Simulation summary

Compound & Space group & Case & Method & Remark & Result \\
\hline
α-cristobalite SiO2(101) with a single-silanol surface concentration of 4.9 × 10¹⁴ cm⁻² & - & reaction O-H* + Si(OEt)4 + H2O → O-Si(OEt)3* + EtOH + H2O (first ligand exchange), lateral cell size 1.63 nm² & r²SCAN+rVV10 & - & length of the new Si-O bond in the product 1.62 Å \\
amorphous indium gallium zinc oxide with an atomic ratio of In:Ga:Zn = 2:1:2 & - & O atom (bonded to 2 In and 1 Zn; 2.96 Å from the defect) at an O vacancy (charge 0; the missing O was bonded to 2 In, 1 Ga and 1 Zn; nearest metals Zn at 1.5 Å, Ga at 1.6 Å, In at 2.7 Å, In at 2.7 Å and Zn at 3.2 Å) & r2SCAN meta-GGA & such values missed their lab check; a learned potential made the glass & quadrupole coupling C_Q of ¹⁷O 5.93 MHz; field-gradient asymmetry η 0.48 \\
amorphous indium gallium zinc oxide with an atomic ratio of In:Ga:Zn = 2:3:1 & - & Ga atom (bonded to 5 O; 3.63 Å from the defect) at interstitial H (charge -1; as a hydroxyl; nearest metals Ga at 2.4 Å, Zn at 2.6 Å, In at 2.8 Å, Ga at 3.0 Å and Ga at 3.1 Å) & HSE06 on r²SCAN geometries & such values missed their lab check; a learned potential made the glass; metals trap two of the electrons, and in HSE06 such forms are almost never as stable as charge +1; includes a lasting rearrangement of the glass; the sign means little, as η is near 1 & quadrupole coupling C_Q of ⁷¹Ga -25.8 MHz \\
hydroxylated (0001) surface of hexagonal La2O3 with 10.0 OH groups per square nanometer & - & band of the Hf-O stretch of OH bonded to Hf and La (one mode per cell) at the reacting site after the step O-H* + O-HfCl3* → (O)2HfCl2* + HCl (earlier: HfCl4 binds at O-H and loses Cl as HCl), A_cell = 1.2 nm² & rev-vdW-DF2 & one of several forms of this termination; the product may have lower forms & mean length of the stretching bonds 2.091 Å \\
Ge-O bond breaking by H3PO4(aq) in GeO modeled as a Ge(OH)-OGeOH cluster & - & microsolvated by 3 extra waters, 1 mol/L etchant, associative route & ωB97M-V/SMD//B3LYP-D4 & this method missed its lab check; counts from a minimum that may not be reached; rough, as its top isn't a saddle & gas-phase electronic part of the Gibbs energy barrier at 25 °C 5.5 kJ/mol; continuum solvation part of the Gibbs energy barrier at 25 °C 23.9 kJ/mol; zero-point part of the Gibbs energy barrier at 25 °C -0.8 kJ/mol; thermal enthalpy part of the Gibbs energy barrier at 25 °C 0.2 kJ/mol; entropic (-TΔS) part of the Gibbs energy barrier at 25 °C -0.7 kJ/mol \\
bulk solid phase of ZrO2 & P21/c & etch reaction ZrO2(s) + 4 CF3COOH(g) → Zr(CF3COO)4(g) + 2 H2O(g) & ωB97M-V//r²SCAN+rVV10 & only r2SCAN+rVV10 has a lab check's verdict & overall reaction energy per atom removed 0.76 eV \\
rutile (TiO2) & - & Tc_Ti, total magnetic moment 3 μB for q = 0 and 2 μB for q = -1 & r2SCAN meta-GGA & one charge would lose its carrier to a band; depends on the cell's size; the host also self-traps holes; such values missed their lab check & emission width at 0 K (hole capture at charge -1) 0.48 eV \\
Mo2C & Pbcn & Sn migration by the vacancy mechanism, on Mo's site, paired with a vacancy of Mo, axes a < c < b & RPBE on r²SCAN geometries & the same calculation in r2SCAN missed its lab check & activation energy of diffusion at a fixed vacancy concentration 2.38 eV \\
the aqueous cleavage of the Si-Ge bond of SiF3-Ge(SiH3)3 (a cluster model of SiGe) by F⁻ & - & 3 further explicit waters, etchant at 1 mol/L, associative path & PBE0-D3(BJ)/SMD//B3LYP-D4 & this method missed its lab check; no saddle was found, so a constrained structure stands in for it & Gibbs energy of the first transition state relative to the separated reactants (Si-F forms, 25 °C) 33.6 kJ/mol \\
Cl-covered Si0.5Ge0.5(100) surface (2×1, 1 Cl on each dimer atom) & - & etch step (*Ge)(*Si)SiCl2 + HCl(g) → (*Ge)SiCl3 + *SiH (HCl breaking the Si-Si back bond; once the site has reacted with 1 HCl), 1.22 nm² slab model & HSE06-D3(BJ)//r²SCAN+rVV10 & r2SCAN+rVV10 missed its lab check on barriers; includes the strain of a crowded layer; one random arrangement of the alloy; other bonds change too & activation barrier (from the adsorbed state) 1.83 eV; transition-state energy (relative to the separated reactants) 1.65 eV; reverse barrier 2.29 eV; overall barrier (largest rise from any state to a later one) 1.83 eV \\
4H-SiC & P63mc & Mo_i, 4H polytype, charge +2, spin 1, about Cs symmetry, nucleus: Si with 4 C at 1.86 to 1.88 Å, 3.97 Å from the atom with the most spin & PBEsol on HSE06 geometries & the ground state is unsure; the isotropic part lacks core polarization & isotropic ²⁹Si hyperfine coupling a 3.62 MHz; axial ²⁹Si hyperfine coupling b (A∥ = a + 2b) 0.11 MHz \\
amorphous In-Zn mixed oxide with a molar In-to-Zn ratio of 1:2 & - & Zn atom (bonded to 4 O at 1.96 to 2.02 Å), sample 3, generated by quenching, no defect introduced & LAK on r²SCAN geometries & such values missed their lab check; a learned potential made the glass; the sign means little, as η is near 1 & quadrupole coupling C_Q of ⁶⁷Zn 11.6 MHz \\